Crystal	Space group	System	Method	Remark	Result
Mg4SSe2Te	C2/m, No. 12	-	r²SCAN	without LO-TO splitting	maximum zone-center phonon frequency (no LO-TO splitting) 331 1/cm
W2PbSnS8	P1, No. 1	-	vdW-DF-C09	-	density of states N(E) averaged over approximately EF ± 0.4 eV 0.430 states/eV per atom; alloy formation enthalpy from the Cm parent compounds SnWS4 and PbWS4 7.646 meV/atom
Sn3Si7	I-4m2, No. 119	-1% biaxial strain in the (001) plane	HSE06	-	energy difference ΔE with respect to the unstrained lattice 2.141 meV/atom; mean biaxial stress (tension positive) -1.428 GPa
β-Nb2N	-	-	PET-OMat-S (machine-learned potential)	-	lowest ω_opt(Γ) (< 0 if imaginary) 134.2 1/cm